wurtzite AlN in P63mc, C on Al's site, charge +1, C3v symmetry, local vibrational mode: the only one, mostly of atoms other than the defect's C, in a phonon gap / r²SCAN / mode kinetic energy fraction on N at 1.57 Å from the defect's C 0.20 / kinetic energy distribution (KED) fraction for the C atom in the defect 0.09 / highest single-atom kinetic energy fraction of the mode among 3 N neighbors at 1.58 Å from the defect C atom 0.07 / fractional contribution to the mode's kinetic energy from the 2nd largest contributor of 3 nitrogen atoms 1.58 Å from the defect's carbon 0.07 / fraction of the mode's kinetic energy on an N atom 1.58 Å from the defect's C (3rd largest fraction among 3 such atoms) 0.07
AlF₃ adsorbed on the Al-terminated Al₃Ta(110) surface / detailed balance with unit sticking on rev-vdW-DF2 (remark: this method missed its lab check on binding energies) / log10 k_des(200 °C) in s⁻¹ -8.0 / log10 k_des(300 °C) in s⁻¹ -3.7 / log10 k_des(400 °C) in s⁻¹ -0.7
a-InZnO (In:Zn = 1:2), O atom (of a hydroxyl; neighbours Zn at 2.04 Å (which has 4 O), In at 2.17 Å (6 O), In at 2.24 Å (5 O); H at 0.979 Å; 0.98 Å from the defect) at interstitial H (charge +1; as a hydroxyl; nearest metals Zn at 2.5 Å, In at 2.5 Å, In at 2.7 Å, In at 2.7 Å and In at 2.8 Å) / LAK ΔSCF on r2SCAN geometries (remark: a learned potential made the glass; without the cell's charged background, about 0.2 eV higher per unit of positive charge) / O 1s core-level shift (CLS) from the mean O binding energy in the pristine film 1.97 eV
IrAl in Pm3̄m, Nᵢ diffusion, NH₃ and H₂ partial pressures of 1 bar each, dilute-solution approximation, compound formation neglected / PBEsol + harmonic transition-state theory on rescaled r2SCAN geometries and vibrations (remark: not checked against measurements; the real crystal is probably full of vacancies, unlike this ideal one) / base-10 logarithm of the permeability in atoms per meter per second at 100 °C -35.8 / base-10 logarithm of the permeability in atoms per meter per second at 400 °C -9.1 / base-10 logarithm of the permeability in atoms per meter per second at 800 °C 3.5
amorphous SiO₂ with 4.1 OH/nm², isopropoxodimethylaluminium adsorbed, 1.45 nm² supercell / rev-vdW-DF2//r2SCAN+rVV10 (remark: not checked against measurements; one patch of a glass that a learned potential made; the reference surface relaxed to a lower form; the slab has a lower form) / E_ads of the molecule (negative = bound) -1.62 eV
gaseous InCpMe⁻, rearranged, anion of: (cyclopentadienyl)(methyl)indium / ωB97M-V//ωB97X-D3(BJ) / multiplicity of the electronic ground state 1
Sb adatom on a freestanding 2H-WS₂ monolayer / HSE (remark: such sites, shapes and spins missed their lab check) / z(Sb) − z(outer atomic plane), charge state q = 0 3.68 angstrom / Bader charge of Sb for the defect in charge state 0 0.03 e / total spin magnetisation (q = -1) 0.0 μ_B / shortest Sb–S interatomic distance at charge -1 2.34 angstrom / z(Sb) − z(outer atomic plane), charge state q = -1 2.36 angstrom / Bader charge of Sb for the defect in charge state -1 -0.03 e
LaF₃(0001) surface, reaction La(HCOO)2* + F* → La vacancy + LaF(HCOO)2(g) at a top La atom (originally bonded to 9 F), 1.33 nm² surface cell / ωB97M-V//r2SCAN+rVV10 (remark: not checked against measurements) / etch product desorption energy 6.46 eV
a stack of MoS2, WS2 and WS2 (bottom to top) in AbA CaC AcA stacking, sites lettered from the bottom, anions in capitals, strained to a common lattice / LDA (remark: not checked against measurements) / lattice parameter 3.127 angstrom / ΔV (top vacuum − bottom vacuum) 123.9 mV / out-of-plane polarization P_2D (positive upward) 1.097 pC/m
tetragonal P42/nmc Hf₀.₅Zr₀.₅O₂ with Ca substituting 3.12% of the cation sites and charge-compensating vacancies on 1.56% of the O sites, epitaxial constraint: polar phase (111), biaxial strain 0%, orientation of lowest energy for this phase, 1 SQS, Zr₁₆Hf₁₅CaO₆₃ / r²SCAN (remark: not checked against measurements) / tr(ε∞)/3 4.85
the gas-phase dissociation ZnEt(NH2) → ZnEt + NH2 / CCSD(T)//ωB97X-D3(BJ) (remark: not checked against measurements) / BDE(0 K) 3.69 eV
P21/c ZrO₂ co-doped with 3.12% Ga and 3.12% Sc on the cation sublattice, charge-compensated by vacancies on 1.56% of O sites, fully relaxed, single Zr₃₀GaScO₆₃ SQS / r2SCAN+rVV10 / mean qB(Ga) 1.99 e / mean qB(Zr) 2.68 e / mean qB(Sc) 2.13 e / mean qB(O) -1.34 e